substitutional F at the O site in a-InGaZnO with In:Ga:Zn = 1:3:6, at an O site originally bonded to Ga at 1.79 Å, Zn at 1.90 Å, Zn at 2.00 Å, Fermi level at the conduction band minimum, against ½F2 and ½O2 | DD-PBE0 (remark: a learned potential made the glass; not checked against measurements; one site in one model; a lower form of another sort isn't counted) | defect formation energy, q = +1 0.10 eV
adsorbed Ti(HF)(NH)F3 on N/Ti-terminated TiN(100) | optB88-vdW//rev-vdW-DF2 (remark: the same calculation in rev-vdW-DF2 missed its lab check; some starts fell apart, so it may be short-lived) | E_form using solid Ti and HF, NH3 and H2 gases as references -8.47 eV
SiHI2 adsorbed on Si-terminated CoSi2(111) precovered with 6.3 I per nm², 1.12 nm² cell | RPBE//rev-vdW-DF2 (remark: the same calculation in rev-vdW-DF2 missed its lab check on clean surfaces) | ΔEf (vs. HI(g), SiH4(g), H2(g)) -0.08 eV
one extra H2O molecule (intact or dissociated into two OH groups) in amorphous In-Ga-Zn-O (In:Ga:Zn = 10:1:1), at a site beside a void where it rests at charge 0 as two hydroxyls, with O bonded to In at 2.18 Å, In at 2.29 Å, In at 2.45 Å, and O bonded to Zn at 2.07 Å, In at 2.29 Å, In at 2.44 Å, Fermi level at the conduction band minimum, against water vapour | HISS (remark: a learned potential made the glass; not checked against measurements, and a related check on crystals missed; without dispersion; one site in one model; includes a lasting rearrangement of the glass) | defect formation energy, q = 0 -1.41 eV
one added water molecule (whole or as two hydroxyls) in amorphous Ga-Zn oxide (Ga:Zn = 1:1), at a site beside a void where it rests at charge 0 as two hydroxyls, with O bonded to Zn at 1.96 Å, Zn at 2.02 Å, Zn at 2.14 Å, and O bonded to Zn at 1.95 Å, Zn at 1.99 Å, Zn at 2.35 Å, Fermi level at the conduction band minimum, against water vapour | HISS (remark: a learned potential made the glass; not checked against measurements, and a related check on crystals missed; without dispersion; one site in one model) | defect formation energy, q = 0 -0.47 eV
N on O's site in amorphous In-Ga oxide (In:Ga = 1:2), at an O site originally bonded to Ga at 1.90 Å, Ga at 1.90 Å, Ga at 1.97 Å, In at 2.54 Å, Fermi level at the conduction band minimum, against ½N2 and ½O2 | HSE06 (remark: a learned potential made the glass; not checked against measurements, and a related check on crystals missed; one site in one model) | defect formation energy, q = +1 5.86 eV | defect formation energy, q = -1 2.92 eV
Al(N(CH3)2)(CH3) adsorbed on Mo(321) | rev-vdW-DF2 (remark: this method missed its lab check) | E_form using solid Al and CH4, NH3 and H2 gases as references -0.43 eV
Se vacancy near the interface of h-BN on monolayer WSe2, 1.6 Å into the monolayer WSe2 from interface 2, at a site bonded to 3 W, Fermi level at the VBM of monolayer WSe2, against trigonal Se | HISS (remark: one site in one model; not converged with the cell's size; not checked against measurements) | formation energy (q = 0) 3.17 eV | formation energy (q = -1) 4.37 eV